Calculated properties

compound	space group	case	theory	remark	result
alpha-Al2O3	R-3c	Cl on O's site next to N on O's site, charge 0, C1 symmetry, atom: the defect's N, with 4 Al as neighbours	DFT-r2SCAN	-	single-atom spring constant k_max along the stiffest direction with all other atoms clamped 36.9 eV/Å²; middle eigenvalue of the on-site force-constant matrix with all other atoms held fixed 28.4 eV/Å²; on-site force constant along the softest direction (all other atoms fixed) 16.7 eV/Å²
Si	-	Al_Si-N_Si, charge 0, C3v symmetry, atom: the defect's Al, with 1 N and 3 Si as neighbours	DFT-r2SCAN	-	single-atom spring constant k_max along the stiffest direction with all other atoms clamped 10.5 eV/Å²; middle eigenvalue of the on-site force-constant matrix with all other atoms held fixed 10.4 eV/Å²; on-site force constant along the softest direction (all other atoms fixed) 8.05 eV/Å²
ZnO	-	F_O, charge +1, C3v symmetry, atom: the defect's F, with 4 Zn as neighbours	DFT-r2SCAN	-	single-atom spring constant k_max along the stiffest direction with all other atoms clamped 4.50 eV/Å²; middle eigenvalue of the on-site force-constant matrix with all other atoms held fixed 4.43 eV/Å²; on-site force constant along the softest direction (all other atoms fixed) 4.15 eV/Å²
h-BN	P63/mmc	vacancy of B next to interstitial H, at the measured lattice, charge -2, C1 symmetry, atom: the defect's H, with 1 N as neighbours	DFT-r2SCAN	the structure may be metastable in r2SCAN	single-atom spring constant k_max along the stiffest direction with all other atoms clamped 25.5 eV/Å²; middle eigenvalue of the on-site force-constant matrix with all other atoms held fixed 5.93 eV/Å²; on-site force constant along the softest direction (all other atoms fixed) 4.07 eV/Å²; decrease in harmonic zero-point energy on replacing hydrogen with deuterium 87 meV
α-quartz SiO2	P3221	C on O's site next to Ge on Si's site, charge -1, C1 symmetry, atom: the defect's C, with 1 Si and 1 Ge as neighbours	DFT-r2SCAN	-	single-atom spring constant k_max along the stiffest direction with all other atoms clamped 40.7 eV/Å²; middle eigenvalue of the on-site force-constant matrix with all other atoms held fixed 12.2 eV/Å²; on-site force constant along the softest direction (all other atoms fixed) 3.67 eV/Å²
zinc-blende SiGe	-	Si_i, an ordered alloy, charge 0, C1 symmetry, atom: the defect's Si, with 4 Si and 1 Ge as neighbours	DFT-r2SCAN	-	single-atom spring constant k_max along the stiffest direction with all other atoms clamped 13.8 eV/Å²; middle eigenvalue of the on-site force-constant matrix with all other atoms held fixed 12.7 eV/Å²; on-site force constant along the softest direction (all other atoms fixed) 8.35 eV/Å²
m-HfO2	-	Al_Hf-N_O, charge +3, at a 3-fold site of O, C1 symmetry, atom: the defect's N, with 2 O, 1 Al and 1 Hf as neighbours	DFT-r2SCAN	-	single-atom spring constant k_max along the stiffest direction with all other atoms clamped 51.4 eV/Å²; middle eigenvalue of the on-site force-constant matrix with all other atoms held fixed 32.2 eV/Å²; on-site force constant along the softest direction (all other atoms fixed) 8.63 eV/Å²
molybdenite (MoS2)	P63/mmc, no. 194	N_S-Nb_Mo, 2H polytype, at the measured lattice, charge 0, Cs symmetry, atom: the defect's N, with 2 Mo and 1 Nb as neighbours	DFT-r2SCAN	-	single-atom spring constant k_max along the stiffest direction with all other atoms clamped 17.2 eV/Å²; middle eigenvalue of the on-site force-constant matrix with all other atoms held fixed 16.3 eV/Å²; on-site force constant along the softest direction (all other atoms fixed) 14.6 eV/Å²
InP	-	N_P, charge 0, Td symmetry, atom: the defect's N, with 4 In as neighbours	DFT-r2SCAN	-	single-atom spring constant k_max along the stiffest direction with all other atoms clamped 9.31 eV/Å²; middle eigenvalue of the on-site force-constant matrix with all other atoms held fixed 9.31 eV/Å²; on-site force constant along the softest direction (all other atoms fixed) 9.29 eV/Å²
GaN	-	Ca_Ga-Li_Ga, charge -2, Cs symmetry, atom: the defect's Li, with 4 N as neighbours	DFT-r2SCAN	the defect has a further local mode, which wasn't calculated; further local modes may be missing	single-atom spring constant k_max along the stiffest direction with all other atoms clamped 6.37 eV/Å²; middle eigenvalue of the on-site force-constant matrix with all other atoms held fixed 6.19 eV/Å²; on-site force constant along the softest direction (all other atoms fixed) 5.02 eV/Å²
monoclinic ZrO2	-	C_O-H_i, charge -1, at a 4-fold site of O, C1 symmetry, atom: the defect's H, with 1 C and 3 Zr as neighbours	DFT-r2SCAN	the structure may be metastable in r2SCAN	single-atom spring constant k_max along the stiffest direction with all other atoms clamped 30.5 eV/Å²; middle eigenvalue of the on-site force-constant matrix with all other atoms held fixed 3.69 eV/Å²; on-site force constant along the softest direction (all other atoms fixed) 1.49 eV/Å²; decrease in harmonic zero-point energy on replacing hydrogen with deuterium 80 meV
zircon-type HfSiO4	-	Al_Si-H_i, charge 0, C1 symmetry, atom: the defect's H, with 1 O and 1 Hf as neighbours	DFT-r2SCAN	-	single-atom spring constant k_max along the stiffest direction with all other atoms clamped 40.0 eV/Å²; middle eigenvalue of the on-site force-constant matrix with all other atoms held fixed 4.77 eV/Å²; on-site force constant along the softest direction (all other atoms fixed) 1.98 eV/Å²; decrease in harmonic zero-point energy on replacing hydrogen with deuterium 91 meV
bixbyite In2O3	-	Ga_In-H_i, charge +1, C1 symmetry, atom: the defect's H, with 1 O as neighbours	DFT-r2SCAN	-	single-atom spring constant k_max along the stiffest direction with all other atoms clamped 39.8 eV/Å²; middle eigenvalue of the on-site force-constant matrix with all other atoms held fixed 3.72 eV/Å²; on-site force constant along the softest direction (all other atoms fixed) 2.91 eV/Å²; decrease in harmonic zero-point energy on replacing hydrogen with deuterium 91 meV
ZnSe	-	N_Se-H_i, charge 0, C3v symmetry, atom: the defect's N, with 1 H and 3 Zn as neighbours	DFT-r2SCAN	-	single-atom spring constant k_max along the stiffest direction with all other atoms clamped 43.4 eV/Å²; middle eigenvalue of the on-site force-constant matrix with all other atoms held fixed 14.5 eV/Å²; on-site force constant along the softest direction (all other atoms fixed) 14.5 eV/Å²
Ge	-	Si_Ge-H_i, at the measured lattice, charge +1, C3v symmetry, atom: the defect's H, with 1 Si and 1 Ge as neighbours	DFT-r2SCAN	-	single-atom spring constant k_max along the stiffest direction with all other atoms clamped 14.1 eV/Å²; middle eigenvalue of the on-site force-constant matrix with all other atoms held fixed 0.46 eV/Å²; on-site force constant along the softest direction (all other atoms fixed) 0.46 eV/Å²; decrease in harmonic zero-point energy on replacing hydrogen with deuterium 48 meV
AlN	-	B_Al, charge 0, C3v symmetry, atom: the defect's B, with 4 N as neighbours	DFT-r2SCAN	-	single-atom spring constant k_max along the stiffest direction with all other atoms clamped 16.1 eV/Å²; middle eigenvalue of the on-site force-constant matrix with all other atoms held fixed 14.8 eV/Å²; on-site force constant along the softest direction (all other atoms fixed) 14.7 eV/Å²